Calculated properties

Formula & Space group & System & Method & net magnetic moment μ [μB/atom] \\
\hline
Fe2CoNi3(010) surface & No. 65 & 10.4 Å thick film & HSE06 hybrid DFT & 1.81 \\